Calculated properties

r2SCAN meta-GGA predicts that Cu$_4$SO (#215) has a compression modulus of 96 GPa.